Simulation summary

Crystal & Space group & Case & Method & Remark & Result \\
\hline
AuAl₂ & Fm3̄m & N at an interstitial site, another low-energy site, N with 3 Al and 1 Au neighbors, 1.51 Å from the nearest ideal Al lattice position & PBEsol on rescaled r2SCAN geometries & not checked against measurements & ΔE without ZPE vs. the lowest-energy r2SCAN site (N next to 4 Al and 1 Au) 0.06 eV \\
RhSi & Pnma & interstitial O, another low site, O next to 1 Si and 3 Rh, 1.20 Å from the nearest ideal Si site & r²SCAN & not checked against measurements & ΔE without ZPE vs. the lowest-energy r2SCAN site (O next to 3 Si and 1 Rh) 0.13 eV \\
TaN & P6̄m2 & C at an interstitial site, another low site, C takes a site of N and pushes that atom out, C next to 1 N, host N displaced off the lattice sites, 0.61 Å from the nearest ideal N site & RPBE on rescaled r2SCAN geometries & not checked against measurements & relative energy (above r2SCAN's most stable site, which has C next to 1 N, host N displaced off the lattice sites; without zero-point energy) 0.06 eV \\
Ta₂N & P3̄1m & O at an interstitial site, another low-energy site, O with 4 Ta and 3 N neighbors, 1.64 Å from the nearest ideal Ta lattice position & PBEsol on rescaled r2SCAN geometries & not checked against measurements & ΔE without ZPE vs. the lowest-energy r2SCAN site (O next to 6 Ta and 2 N) 0.25 eV \\
TiSi2 & Fddd & interstitial O, another low site, O next to 2 Si, 1.26 Å from the nearest ideal Si site & r²SCAN & not checked against measurements & ΔE without ZPE vs. the lowest-energy r2SCAN site (O next to 2 Si and 1 Ti) 0.04 eV \\
Mo3Si & Pm-3n & interstitial F, another low site, F next to 1 Si and 3 Mo, 1.35 Å from the nearest ideal Si site & r2SCAN+rVV10 on rescaled r2SCAN geometries & not checked against measurements & ΔE without ZPE vs. the lowest-energy r2SCAN site (F next to 1 Si and 3 Mo) 0.03 eV \\
Pd & Fm3̄m & H at an interstitial site, alternative low-energy site, H coordinated by 6 Pd, 1.96 Å from the nearest ideal Pd position & r2SCAN+rVV10 on rescaled r2SCAN geometries & not checked against measurements; run without spin, though r2SCAN would give the crystal moments & energy relative to the most stable r2SCAN site (H with 4 Pd neighbors) excluding zero-point energy -0.02 eV \\
CoSi & P213 & interstitial C, another low site, C next to 3 Co and 3 Si, 1.77 Å from the nearest ideal Si site & r²SCAN & not checked against measurements & ΔE without ZPE vs. the lowest-energy r2SCAN site (C next to 2 Si and 3 Co) 0.08 eV \\
Rh & Fm3̄m & He at an interstitial site, alternative low-energy site, He coordinated by 4 Rh, 1.65 Å from the nearest ideal Rh position & PBEsol on rescaled r2SCAN geometries & not checked against measurements & energy relative to the most stable r2SCAN site (He with 6 Rh neighbors) excluding zero-point energy 0.21 eV \\
Mo₃Al & Pm3̄n & O at an interstitial site, another low-energy site, O with 1 Al and 2 Mo neighbors, 1.41 Å from the nearest ideal Al lattice position & PBEsol on rescaled r2SCAN geometries & not checked against measurements & ΔE without ZPE vs. the lowest-energy r2SCAN site (O next to 1 Al and 3 Mo) 0.14 eV \\
TiSi & Pnma & O at an interstitial site, another low-energy site, O with 4 Ti and 2 Si neighbors, 1.91 Å from the nearest ideal Ti lattice position & r²SCAN & not checked against measurements & ΔE without ZPE vs. the lowest-energy r2SCAN site (O next to 1 Si and 3 Ti) 0.11 eV \\